Calculated properties

HISS gives one N atom replacing one O atom in a-InGaZnO$_4$ cooled at a rate of 3 K ps⁻¹ (at an O site originally bonded to Ga at 1.85 Å, Zn at 2.03 Å, Zn at 2.07 Å, Zn at 2.09 Å) (remark: a learned potential made the glass; not checked against measurements, and a related check on crystals missed; one site in one model) a trap depth E$_c$ − E$_t$ (+/-) of 1.30 eV and a trap level E$_t$ − E$_v$ (+/-) of 2.29 eV. r2SCAN on r2SCAN+rVV10 geometries gives an N atom (in C6H23HfN6Ti; bonded to 2 H and Hf; accepting an H bond from N) of the adsorbed product of the step Hf-N-H* + Ti(NMe2)4 → Hf-N-Ti(NMe2)3* + HNMe2 (earlier: HfCl4 binds at N-H and loses Cl as HCl, then NH3 replaces the grafted group's Cl with NH2, releasing HCl (three times)) on β-Si$_3$N$_4$(0001) surface with 6.0 NH$_2$ and 6.0 NH groups per nm² (coverage 0.67 per nm²) (remark: the product may have lower forms) an atoms-in-molecules (AIM) charge on N in the ground state of -1.37 e, a QTAIM charge of N in the presence of the core hole, including the hole's charge of -1.25 e and a number of electrons gained by the adsorbate on core-hole formation from Bader analysis, which overestimates the charge transfer of 0.19.